A substitutional S atom (S_Ge) in germanium (charge state 0, defect concentration 1×10²⁰ cm⁻³, T = 300 K, within the RTA) was studied in r2SCAN + T-matrix and Boltzmann transport (remark: this method missed its lab check; rough, as its electronic state depends on the k-points; sensitive to a small gap between the defect's levels), where its upper cutoff frequency for 50% of the cumulative phonon thermal conductivity equals 1.1 THz and its phonon mean free path at 50% cumulative thermal conductivity equals 360 nm. Within PBEsol (partly with r2SCAN force constants) + T-matrix and Boltzmann transport, a vanadium atom occupying a Ge lattice site in zinc-blende GeSi (#216) (RTA at 300 K, ordered configuration, 1×10²⁰ cm⁻³ defects in the -1 charge state with 2 unpaired electrons each, without scattering by free carriers) (remark: the same calculation in r2SCAN missed its lab check on dopants that give free carriers; leaves out scattering by the defect's spin or reorientation; from a small supercell, whose images affect the defect strongly; the real, disordered material conducts heat much less well) is found to have an upper cutoff frequency for 50% of the cumulative phonon thermal conductivity of 1.3 THz and a phonon mean free path at 50% cumulative thermal conductivity of 640 nm.